DFT results

(2×1)-reconstructed Si0.5Ge0.5(100) surface with each dimer atom terminated by one chlorine atom, etch step (*Si)SiCl3 + *Ge-Cl → *Si-*Ge + SiCl4(g), where the two that stay were already bonded before the step (SiCl4 leaving, with a neighbour's Cl; once the site has reacted with 2 Cl2), reactant geometry at the Si center: r(Si-Cl) = 2.05, 2.05, 2.06 Å, r(Si-Si) = 2.46 Å, the 2.46 Å bond dissociates, in-plane cell area 1.22 nm² by r2SCAN+rVV10 (remark: includes the strain of a crowded layer; its k-points omit Γ, so the gap may be too wide; one random arrangement of the alloy) → highest occupied level of the slab relative to the vacuum level before reaction -6.35 eV, E_LUMO − E_vac of the slab before reaction -4.72 eV
hydroxylated MgO(111), with 13.1 bridging OH per nm², reaction O-H* + Ti(NMe2)4 → O-Ti(NMe2)3* + HNMe2 (first ligand exchange), 0.91 nm² surface cell by r2SCAN+rVV10 → highest occupied level of the slab relative to the vacuum level before the reaction -3.81 eV, vacuum-referenced LUMO level of the slab prior to the reaction -0.59 eV, slab HOMO energy vs. vacuum after reaction (any gas-phase product removed) -4.36 eV, lowest unoccupied energy level of the product slab with respect to vacuum, without any gaseous by-product -1.64 eV
α-cristobalite SiO2(101) surface with 4.9 single silanol groups/nm², reaction O-GaMe2* + MeNH2 → O-GaMe(NHMe)* + CH4 (co-reactant's ligand exchange; following O-H* + GaMe3 → O-GaMe2* + CH4; the grafted Ga is bonded to one O and one OH of the surface), 1.63 nm² surface cell by r2SCAN+rVV10 → highest occupied level of the slab relative to the vacuum level before the reaction -6.75 eV, vacuum-referenced LUMO level of the slab prior to the reaction -1.49 eV, outward dipole moment of the cell at the transition state relative to the unreacted surface 0.68 e Å
Ge(110), with one H on each top Ge atom, etch step (*Ge)(*GeH)Ge(OH)2 + HF(g) → (*Ge)GeF(OH)2 + *GeH2 (HF breaking the Ge-Ge chain bond; once the site has reacted with 1 H2O), 1.36 nm² cell by r2SCAN+rVV10 (remark: its k-points omit Γ, so the gap may be too wide) → highest occupied level of the slab relative to the vacuum level before reaction -5.01 eV, E_LUMO − E_vac of the slab before reaction -2.98 eV